Computed values

With RPBE//rev-vdW-DF2, we obtain for the reaction Ni(CH2CHCH)* → Ni* + CH2CHCH* on Ni-terminated δ-Ni2Si(100) (axes b < a < c) precovered with 8.6 SiCl per nm² (1.05 nm² cell) (remark: the layer rearranges into a lower form than its reference; the surface itself rearranges; the layer rearranges into a higher form than its reference, and a lower one may exist; the layer has a lower arrangement that the search missed; the barrier may be far too high, as the path may not begin at the reactant's lowest pose; the saddle has no imaginary mode on a rigid slab) a reverse barrier referenced to the products adsorbed separately of 0.74 eV. Calculations on the C_i–P_Mo defect pair in Mo (space group Im-3m) (108-site supercell) with r2SCAN meta-GGA (remark: not checked against measurements; the interaction reaches far, so further shells and periodic images may matter) yield an E_bind for the most energetically favourable geometry found (positive if bound) of 0.909 eV. Calculations on the recoil ejection of Mg from the surface of initially bare MgO(100) surface with O replaced by 2 Cl (5.7 per nm²) (kick along the outward normal to the Mg atom, which has 6 Mg-Cl bonds to the surface and lies 1.42 Å below the highest atom, 1.41 nm² cell at 0 K, one trajectory after a recoil of 11.52 eV) with r2SCAN molecular dynamics yield a Mg height change z(125.96 fs) − z(0) of 6.51 Å. Calculations on InGaZnO4 (space group R3m) doped with 1.4×10²¹ cm⁻³ Ta on 11.1% of the Zn sites (crystal with Ga and Zn in separate layers, periodic array of neutral dopants, at the undoped r2SCAN lattice, site symmetry m, no spin-orbit coupling) with TASK on r2SCAN geometries (remark: not checked against measurements; another form is close in energy, and other methods may prefer it) yield a Fermi level relative to the conduction band minimum of 1.753 eV. Calculations on a Ga atom (bonded to 3 N at 1.86 to 1.88 Å; 2.0 Å from the defect's centre; 4.1 Å into the GaN from the interface at the Ga face (0001) of GaN) at interstitial H (charge +1; 2.2 Å into the GaN from the interface at the Ga face (0001) of GaN) in a stack of Al2O3/GaN(0001) interface with PBEsol ΔSCF on HSE06 geometries (remark: atoms' shifts narrowly missed their lab check; one small model of the interface; the glass has partly ordered) yield a Ga 2p XPS chemical shift relative to the average binding energy inside defect-free GaN of 1.12 eV, an initial-state Ga 2p CLS vs. the mean line of the defect-free GaN interior of 1.24 eV and a core-hole relaxation part of the Ga 2p chemical shift with respect to the mean line inside the defect-free GaN of -0.12 eV. Calculations on the etch step (*Ge)2(*GeH)GeI + I(g) → (*Ge)(*GeH)GeI2 + *Ge• (I• breaking the Ge-Ge back bond) on mono-H-terminated Ge(100)-(2×1) (one H bonded to each dimer atom) (1.28 nm² cell) with RPBE//r2SCAN+rVV10 (remark: not checked against measurements; without the halogen atom's spin-orbit coupling) yield an initial-state adsorption energy E_ads (negative values indicate binding) of -0.27 eV. With rev-vdW-DF2, we obtain for an ordered monolayer of the phosphonic acid C4H11O3P (R-PO(OH)2 → RPO3H* + ½ H2, R = butyl) on bare CoSi2(111), ending in a Si-Co-Si trilayer (3.28 molecules per nm², 2 per cell) (remark: this kind of calculation missed its lab check; such tilts were far too large; a proton has passed between the heads, so the equation gives their average form; includes a rearrangement of the surface) an average chain tilt angle with respect to the surface normal of 52.5 degrees. Calculations on W_i in a-SiCN:H ([H] = 21 at.%) (charge +2, Fermi level at mid-gap, mean over cells' lowest sites) with DD-PBE0 on r2SCAN geometries (remark: not checked against measurements; the glass is a bond-switching model; the guest binds to a flaw of the glass in some cells; the glass settled further in some cells) yield an insertion energy relative to an isolated W atom of -4.61 eV. With G₀W₀@r2SCAN + r2SCAN+rVV10 relaxation energies, we obtain for substitutional C on the Se site (CSe) in cristobalite-like GeSe2 (space group I-42d) (remark: not converged with the cell's size; not checked against measurements) a (+/-) defect level above the top of the valence band of 0.92 eV. With r2SCAN+rVV10, we obtain for a bilayer of GaSe-type GaInS2 (S-In-Ga-S from the bottom) on HfSe2 in AbC BaaB stacking (sites lettered from the bottom, anions in capitals, strained to a common lattice) (remark: not checked against measurements) an E_v(Γ) vs. top-surface vacuum level of -5.518 eV, a contribution of layer 1 from the bottom to the valence band maximum of 100 %, a contribution of layer 2 from the bottom to the valence band maximum of 0.00 %, an E_CBM at M w.r.t. the vacuum above the top surface of -4.673 eV, a layer-projected weight of the conduction band minimum (CBM) on layer 1 from the bottom of 99 % and a layer-projected weight of the conduction band minimum (CBM) on layer 2 from the bottom of 1 %. Calculations on a C atom (bonded to 2 H and C, and to 3 W of the surface) of intact adsorbed C2H4 on pristine W(110) (coverage 0.88 per nm²) with RPBE ΔSCF on r2SCAN+rVV10 geometries (remark: its lab check passed, but had no case like this) yield a BE(C 1s) relative to the Fermi edge with single-line experimental calibration of 284.62 eV. With harmonic transition-state theory on r2SCAN+rVV10//rev-vdW-DF2, we obtain for the cyclo[C(CH3)N(CH3)SiH2N(CH3)]* → cyclo[C(CH3)N(CH3)SiHN(CH3)]* + H* step on NiSi(010) (mixed Ni/Si termination, axes b < a < c) (remark: the same calculation in rev-vdW-DF2 missed its lab check on barriers) a lg(k_fwd/s⁻¹) at 200 °C of 10.4, a lg(k_fwd/s⁻¹) at 300 °C of 10.9, a lg(k_fwd/s⁻¹) at 400 °C of 11.2 and a log10 of the reverse rate constant in s⁻¹ at 300 °C, per site at unit coverages of 7.5. Calculations on Ca-doped rock-salt BaO (4 Ca replacing Ba in 16 formula units) (one quasi-random cell, stress-free, space group P1, pseudocubic axes a ≤ b ≤ c) with DFT (PBEsol) (remark: not checked against measurements) yield a lattice parameter a of 5.267 Å, a b of 5.311 Å, a length of lattice vector c of 5.457 Å, a formula-unit volume of 38.16 Å^3 and a largest departure of a unit-cell angle from 90° of 0.4 degrees. With rev-vdW-DF2 with HSE06 band edges, we obtain for substitutional Au on the Sr site (AuSr) in cubic SrTiO3 (space group Pm-3m) (with the pure elements as reservoirs) (remark: not checked against measurements) a ΔH_f (E_F = E_VBM + E_g/2) of 8.51 eV and an equilibrium charge state for a mid-gap Fermi level of -1 e. With r2SCAN on r2SCAN+rVV10 geometries, we obtain for a C atom (bonded to 2 H, N and C; C-N 1.45 Å, C-C 1.53 Å) of intact adsorbed Hf(NEtMe)4 on clean (100)-oriented TiN surface (coverage 0.56 per nm²) a ground-state partial charge on C from Bader analysis of 0.51 e. With DD-RSH-CAM, we obtain for substitutional Br on the S site (BrS) in Ge4Se3S (space group P-1) (an ordered alloy) (remark: a further charge may be stable; this method missed its lab check) a highest thermodynamically stable charge state of 1 e and a lowest charge state that is stable of 0.00 e. Calculations on a Zn atom (bonded to 4 O; 2.32 Å from the defect) at interstitial H (charge +1; as a hydroxyl; nearest metals Zn at 2.3 Å, Zn at 2.4 Å, In at 2.6 Å, In at 2.8 Å and In at 2.9 Å) in a-InZnO (In:Zn = 1:3) with HSE06 on r2SCAN geometries (remark: such values missed their lab check; a learned potential made the glass) yield an electric quadrupole interaction constant C_Q(⁶⁷Zn) of 18.0 MHz. Calculations on the band of the antisymmetric Ge-H stretch of GeH3 bonded to Si (one mode per cell) at the reacting site after the step Ge2H6(g) → GeH3* + GeH3* (at two bonded surface atoms (bare Si and bare Ge)) on Si(110) surface with all other sites capped by H (1.3 nm² cell) with r2SCAN+rVV10 (remark: the product may have lower forms) yield a mean bond length ⟨r⟩ of the stretching bonds of 1.533 Å and a Cartesian spring constant between the bonded atoms along the internuclear axis of 15.4 eV/Å². Calculations on an O atom (bonded to 3 In and 1 Ga; 3.33 Å from the defect) at interstitial H (charge -1; as a hydroxyl; nearest metals Ga at 2.4 Å, In at 2.8 Å, Zn at 2.9 Å, Zn at 3.0 Å and Ga at 3.6 Å) in In-Ga-Zn oxide (amorphous, 3:2:1 metal atomic ratio) with r2SCAN meta-GGA (remark: such values missed their lab check; a learned potential made the glass; it may ionize in a larger cell; metals trap two of the electrons, and in HSE06 such forms are almost never as stable as charge +1; includes a lasting rearrangement of the glass) yield a ¹⁷O NMR quadrupolar coupling parameter C_Q of 3.68 MHz and an EFG asymmetry parameter η of 0.26. With r2SCAN+rVV10, we obtain for the reaction Zn-O + H2 → Zn-H + H-O of one molecule with one Zn-O bond in vitreous Zn2SiO4 (at one 3.4 Å bond picked for a low transition state, with the attacked Zn bonded to 3 O, and the leaving O to 1 Si and 1 Zn at angles of 107° and 120° to the bond, in the product) (remark: a learned potential made the glass; other bonds change too; reducing the cations instead may be far more favourable; the attacked bond doesn't fully break) a net atomic charge on the attacked Zn (Bader) of 1.14 e, a Bader charge of the leaving oxygen of -1.46 e, a net atomic charge of the molecule's attacking H from Bader analysis of -0.41 e and a Bader charge q(H) of the transferred atom of 0.59 e. With PBE0-D3(BJ) on r2SCAN+rVV10 geometries, we obtain for the reaction Si-H + HBr → Si-Br + H2 of one molecule with one Si-H bond in amorphous Si52N56H16 (a model of Si-rich SiN:H at 13 at.% H concentration) (at one 1.5 Å bond picked for a low transition state and for a low product, with the attacked Si bonded to 1 H, 2 N and 1 Si, and the leaving H to 1 Si) (remark: the same calculation in r2SCAN+rVV10 missed its lab check on reaction energies; the glass is a bond-switching model) a ΔE_r (free gas + empty glass → reacted glass + free gaseous byproduct, < 0 if favorable) of -1.40 eV. With HSE06 hybrid DFT, we obtain for an O dangling bond (backed by one Si) with added F near the interface of SiO2 on Si(001) (model 3) (5.4 Å into the amorphous SiO2 from interface 1) (remark: one site in one model; the passivant doesn't stay bonded at the defect; the defect moves or rebonds away from this site; this method missed its lab check) an isotropic part of the 17O hyperfine tensor at the atom with the largest spin, charge state -1 of -42.4 MHz. Calculations on an O atom (bonded to 2 Al at 1.70 to 1.72 Å with an angle of 132°; 2.9 Å from the defect's centre; 4.7 Å into the amorphous Al2O3 from the interface) at an O vacancy (charge +2; 1.9 Å into the amorphous Al2O3 from the interface) in a stack of a-Al2O3/bixbyite In2O3(001) with r2SCAN ΔSCF on HSE06 geometries (remark: atoms' shifts narrowly missed their lab check; one small model of the interface; includes a wider rearrangement of the stack) yield an O 1s chemical shift relative to the same atom in the absence of the defect of -1.35 eV. Calculations on F trapped at a vacancy of Ni in Ni2Al3 (space group P-3m1) (F next to 2 Al) with r2SCAN meta-GGA (remark: not checked against measurements) yield an interstitial F–vacancy binding energy without zero-point correction (positive = attractive) of 1.07 eV and a ZPE-corrected binding energy of interstitial fluorine to the vacancy (positive for attraction) of 1.08 eV. With r2SCAN meta-GGA, we obtain for ordered Ge-for-Ga substitution (1 per 8 Ga sites) in GaAs (space group F-43m) (neutral Ga7GeAs8 cell of symmetry F-43m, in shear on (111) along [11-2], other stresses relaxed) a relative volume change at 42% shear strain of -6.3 %, a relative volume change at 45.5% shear strain of -7.3 % and a relative volume change at 49% shear strain of -8.4 %. Calculations on the metathesis reaction HfI4 + Ga(CH3)3 → Hf(CH3)I3 + Ga(CH3)2I in the gas phase with ωB97X-D3(BJ) yield a change in entropy from reactants to products at 298 K and 1 bar of 25.6 J/(mol K) and a zero-point energy difference (products minus reactants) of -1.3 kJ mol⁻¹. Calculations on the Al-Zr pair (AlSi–ZrSi) in alpha-quartz SiO2 (space group P3221) (charge 0, spin 1/2, about C1 symmetry, nucleus: Si with 4 O at 1.60 to 1.62 Å, 4.78 Å from the atom with the most spin) with PBEsol on HSE06 geometries (remark: HSE06, which gave the structure, may spread the hole too far) yield an integrated spin magnetization in the atom's Voronoi volume of 0.000 electrons. Calculations on the elementary step COH* + * → CO* + H* on Pt(111) with harmonic transition-state theory on optB88-vdW//rev-vdW-DF2 (remark: the same calculation in rev-vdW-DF2 missed its lab check on barriers) yield a lg(k_fwd/s⁻¹) at 200 °C of 3.9, a lg(k_fwd/s⁻¹) at 300 °C of 5.5, a lg(k_fwd/s⁻¹) at 400 °C of 6.6 and a log10 of the reverse rate constant in s⁻¹ at 300 °C, per site at unit coverages of -0.1. With HSE06-D3(BJ) on r2SCAN+rVV10 geometries, we obtain for one Se atom on a free-standing hexagonal BN monolayer with one N atom and its three nearest neighbours removed and each of the 6 pore-edge atoms saturated by one H (remark: barely checked against measurements) a BE at the most stable site (vs. gas-phase atom, positive if bound) of 0.74 eV and a deepest-site energy referenced to an adatom on the defect-free sheet of -0.26 eV. With LAK on r2SCAN geometries, we obtain for MgZnO2 (space group 26, Pmc2₁) with an Sb concentration of 6.6×10²⁰ cm⁻³ on Mg sites (3.12% of them) (ordered alloy, periodic array of neutral dopants, at the undoped r2SCAN lattice, no spin-orbit coupling) (remark: not checked against measurements) an E_F − E_C (undoped host with the same number of electrons in jellium) of 0.741 eV. Calculations on Fe-substituted AlN in the layered hexagonal phase, kept flat, with Fe at 4.17% cation-site occupancy (stress-free, one quasi-random Al46Fe2N48 cell) with r2SCAN+rVV10 (remark: not checked against measurements) yield an energy above the wurtzite phase of 213.7 meV per formula unit. Calculations on interstitial I (I_i) in Pd (space group Fm-3m) (under 1 bar of I2, if no compound forms) with PBEsol on rescaled r2SCAN geometries (remark: not checked against measurements; run without spin, though r2SCAN would give the crystal moments; the small cell strains the interstitial, raising its energy) yield a common logarithm of the equilibrium I-to-host atom ratio in solid solution at 100 °C of -65.2, a common logarithm of the equilibrium I-to-host atom ratio in solid solution at 400 °C of -38.0 and a common logarithm of the equilibrium I-to-host atom ratio in solid solution at 800 °C of -25.3.